Simulation summary

CH3C(CH3)NH on the Al-terminated (10-11) surface of Ni2Al3 was studied in detailed balance with unit sticking on RPBE//rev-vdW-DF2 (remark: the same calculation in rev-vdW-DF2 missed its lab check on binding energies), where its common logarithm of the desorption rate coefficient k_des in s⁻¹ at 200 °C equals 4.7, its common logarithm of the desorption rate coefficient k_des in s⁻¹ at 300 °C equals 7.1 and its common logarithm of the desorption rate coefficient k_des in s⁻¹ at 400 °C equals 8.8.
Within detailed balance with unit sticking on r2SCAN+rVV10//rev-vdW-DF2, HCl adsorbed on Al/Cu-terminated η2-CuAl(001) (axes b < c < a) (remark: the same calculation in rev-vdW-DF2 missed its lab check on binding energies) is found to have a common logarithm of the desorption rate coefficient k_des in s⁻¹ at 200 °C of 10.8, a common logarithm of the desorption rate coefficient k_des in s⁻¹ at 300 °C of 11.4 and a common logarithm of the desorption rate coefficient k_des in s⁻¹ at 400 °C of 11.8.